Computed values

silanol-terminated SiO2 (α-cristobalite, (101) face) with 4.9 single ≡Si–OH sites per nm², O atom (in Cl2HfO; bonded to Hf; accepting an H bond from O) of the adsorbed product of the step O-HfCl3* + O → O-HfOCl2* + Cl (earlier: HfCl4 binds at O-H and loses Cl as HCl), coverage = 0.61/nm2; PBEsol ΔSCF on r2SCAN+rVV10 geometries (remark: its lab check passed, but had no case like this; the product may have lower forms; less sure, as electrons probably drifted into a level that the hole pulls down; about the mean of a spin-split line); binding energy Eb of the oxygen 1s level with respect to the vacuum level of the surface without adsorbates (calibrated to one measured line) 536.63 eV; oxygen 1s core-electron binding energy shift (ΔCEBE) from the same level in the substrate -1.31 eV